Calculated properties

Cr3Si-type V3Ge, (111) facet | r2SCAN | work function 3.99 eV
UAl4 (Imma), (011) surface | r2SCAN | work function 4.29 eV
Hf3Zr2Ge3 (Cmcm), (312) facet | r2SCAN | work function 3.77 eV
Hf4SiN3 (P6_3/mmc), (10-12) facet | r2SCAN | work function 3.36 eV